Within HISS, substitutional As on the Te site (site 1 of 2) in Sn2S3Te (space group P1) (site fraction 1/4) is found to have a DOS within ~0.4 eV of E_F of 0.079 states/eV per atom.
Within r²SCAN, Ti6CoSe2 (10-10) (space group P-62m) (17.8 Å thick film) is found to have a work function of 3.39 eV.
Within WC, neutral Y on the Te site in CaYTeSe (space group R3m) (supercell size: 28 atoms, reference: pure elements) (remark: doubtful: it includes the strain energy of another functional's geometry) is found to have an E_f of 6.13 eV.
Substitutional Ga on the Nb site (12-fold site) in Nb3B2 (space group P4/mbm) (site fraction 1/18) was studied in HSE06 (remark: doubtful: it includes the strain energy of another functional's geometry), where its substitution energy equals 0.83 eV.
wurtz-stannite Cu2HgSiS4 was studied in DD-r2SCANH, where its calculated largest gap near E_F equals 1.591 eV and its calculated energy gap between occupied and unoccupied states equals 1.591 eV.
Mg8RuRh3Ir2Au2 (space group Pm) was studied in r²SCAN, where its average distance between Rh and its 8 nearest neighbours equals 2.702 Å and its average distance between Ru and its 8 nearest neighbours equals 2.706 Å.
A (110) thin film of YScCu (around 12 Å in thickness, indices relative to the ordered structure's axes, outermost Cu exchanged for Zn) was studied in HSE06, where its DOS within ~0.2 eV of E_F equals 0.934 states/eV per atom.
Within r2SCAN+rVV10, neutral Co on the Ru site in TaNbRu4Co2 (space group P4/mmm) (supercell size: 32 atoms, reference: pure elements) (remark: doubtful: it includes the strain energy of another functional's geometry) is found to have an E_f of 0.38 eV.
Substitutional Te on the Cd site in cadmoselite (CdSe) (site fraction 1/18) was studied in r²SCAN, where its lattice parameter a equals 4.338 Å, its c-axis length equals 7.215 Å, its ⟨d_NN⟩ (dopant site, 4-fold coordination) equals 2.966 Å and its atomic volume change ΔΩ/Ω_0 equals 1.825 %.
ZrTi3Co2Ni2Ge4 (space group Pm) was studied in HISS, where its DOS within ~0.4 eV of E_F equals 0.384 states/eV per atom and its formation energy referenced to the Pmc21 phases of Zr2CoNiGe2 and Ti2CoNiGe2 equals 15.88 meV per atom.
Mg3ZnO4 (010) (space group Cm) (4.9 Å thick film) was studied in HSE06, where its nearest-neighbor distance averaged over all atoms equals 1.904 Å, its height difference between the highest and lowest nuclei in the film equals 3.251 Å and its min. internuclear distance equals 1.872 Å.
Within r²SCAN, MgGa2Se2Te2 (space group P1) is found to have a calculated largest gap near E_F of 2.060 eV and a calculated energy gap between occupied and unoccupied states of 2.060 eV.
Within rVV10, a sheet of AlAsSiS (space group P3m1) (2 layers) (remark: doubtful) is found to have a CBM depth below vacuum of 4.34 eV.
Within v2-sregTM, substitutional Ni on the Cu site in chalcopyrite CuAlSe2 (space group I-42d) (25% Ni-doped) is found to have a net spin magnetisation per cell of 1.004 Bohr magnetons and a largest single-site spin moment (m_max) of 0.846 Bohr magnetons.
A nanosheet of PtS2 (space group P6_3mc) (4L) was studied in HSE06+D3(BJ), where its absorptance of the freestanding film at 589 nm equals 0.941 % and its absorptance of the freestanding film at 193 nm equals 19.61 %.
Neutral Ti on the Al site in BaAl2Ti2O8 (space group P-3) (26-atom simulation cell) was studied in r²SCAN, where its avg. 1NN radial relaxation around the defect (+ outward, − inward) equals 0.087 Å and its largest atomic shift in the host crystal equals 0.169 Å.
Within LDA, BiI2Br (space group P1) is found to have an effective mass of electrons of 0.50 mₑ.
Within HISS, the (010) surface of Sc3Ga2N5 (space group Immm) (6.7 Å film) (remark: doubtful: it includes the strain energy of another functional's geometry) is found to have a γ_surf of 1.18 J/m².
The neutral Mo self-interstitial in WMoS3Se (space group Cm) (36-atom simulation cell) was studied in HSE06+D3(BJ), where its calculated energy gap between occupied and unoccupied states equals 0.468 eV.
Within r²SCAN, CsInBr2 (space group C2/c) is found to have a lattice parameter a of 10.53 Å, a unit-cell parameter b of 9.540 Å and a c-axis length of 8.150 Å.
A neutral V vacancy (site 1 of 3) in V7Ge (space group I4/mmm) (32-atom cell) was studied in r²SCAN, where its DOS within ~0.4 eV of E_F equals 1.146 states/eV per atom.
A neutral Ra vacancy in RaHfO3 (space group Pm-3m) (35-atom simulation cell) was studied in HSE06, where its calculated largest gap near E_F equals 4.902 eV, its calculated energy gap between occupied and unoccupied states equals 0.000 eV, its net spin magnetisation per cell equals 2 Bohr magnetons and its largest single-site spin moment (m_max) equals 0.152 Bohr magnetons.
Within r²SCAN, neutral Si on the C site in Ti4SiC2Sb (space group P-6m2) (supercell size: 32 atoms, reference: pure elements) is found to have an E_f of 3.30 eV.
A neutral Ga vacancy (site 1 of 8) in Ga8P5As3 (space group P1) (supercell size: 32 atoms, reference: pure elements) was studied in r²SCAN, where its E_f equals 4.63 eV.
Within HSE06, substitutional Sc on the Sr site in SrMgH4 (space group Cmc2_1) (site fraction 1/8) is found to have a calculated largest gap near E_F of 2.585 eV, a calculated energy gap between occupied and unoccupied states of 0.898 eV, a net spin magnetisation per cell of 1 Bohr magnetons and a largest single-site spin moment (m_max) of 0.462 Bohr magnetons.
Within HSE06, Al3GaSe2S2Te2 (space group P1) is found to have a calculated E_gap of 2.78 eV.
The (001) surface of Mn5Co6Si (space group Immm) (17.8 Å film) was studied in PBEsol, where its γ_surf equals 2.93 J/m².
MnCo4 (space group I4/m) was studied in PBEsol+DMFT, where its largest long-lived d-shell local moment in the paramagnetic state equals 2.983 Bohr magnetons and its largest instantaneous d-shell magnetic moment equals 3.319 Bohr magnetons.
Within PBEsol, YHg3 (space group P6_3/mmc) is found to have a formation energy of -0.49 eV per atom.
Within r²SCAN, substitutional Si on the Al site in InGaAlSb3 (space group Amm2) (site fraction 1/4) is found to have a lattice parameter a of 17.03 Å, a unit-cell parameter b of 5.826 Å, a c-axis length of 6.091 Å, a ⟨d_NN⟩ (dopant site, 8-fold coordination) of 3.118 Å and an atomic volume change ΔΩ/Ω_0 of -0.046 %.
Neutral Ge on the As site in Fr2GeAs2 (space group C2/c) (30-atom simulation cell) was studied in r2SCAN+D3(BJ)-ATM, where its calculated largest gap near E_F equals 0.540 eV and its calculated energy gap between occupied and unoccupied states equals 0.540 eV.
Within r2SCAN+D3(BJ), substitutional Te on the As site (site 2 of 2) in In4As3Sb (space group P-4m2) (site fraction 1/12) (remark: doubtful) is found to have a substitution energy of 0.14 eV.